With GGA-PBE, we obtain for the (2 1 1) face of LaIr intermetallic in Pm-3m a surface energy of 0.81 J/m².

Calculations on the (10-11) surface of ilmenite-type CuVO3 in R-3 with r2SCAN+rVV10 yield a surface energy of 1.04 J/m².

Calculations on SrNiTeO$_6$ in P312 with r2SCAN+U yield a density of 5.17 g/cm³ and an energy above competing phases of 2 meV/atom.

With r²SCAN, we obtain for PbOF(0 0 1) surface in P-4m2 (another cut) (remark: perhaps lowered by a distortion) a surface energy of 0.63 J/m².

Calculations on kieserite-type MgSeO4·H2O in C2/c with r²SCAN yield an electronic permittivity by r2SCAN of 2.59.

With our DFT code (PBEsol), we obtain for Si: silicon with 2 Si added, in charge state +2, structure 2aec1e an energy from the start of -0.66 eV.

Calculations on Cu–0.8% Sn with a grain size of 200 nm and Σ5(310) grain boundaries with VASP (PBEsol) with Borisov's relation yield a solute left in the grains of 0.744 at%, a segregation energy of -0.757 eV and a log10 of the lifetime in hours of 2.09.

Calculations on LuIrPo in F-43m with r2SCAN+rVV10 yield a density of 13.59 g/cm³, a cohesive energy of 5.63 eV/atom and a states at Fermi level of 0.084 per eV per atom.

With r²SCAN, we obtain for Sc$_2$Cu$_2$In intermetallic in P4/mbm a formation energy of -0.42 eV per atom.

Calculations on Os$_2$Ir$_2$Pt intermetallic in R-3m with GGA-PBEsol yield a volume of 14.2 Å³ per atom.

With r²SCAN, we obtain for tetragonal Ba3 Nd8 O20 Pb1 Pd4 in I4/m (NSP calculation) a density of 7.77 g/cm³.

Calculations on the (1 0 0) face of LaAlN$_2$ (lanthanum aluminum nitride) in P2$_1$/c with r2SCAN+rVV10 yield an ionization energy of 2.64 eV.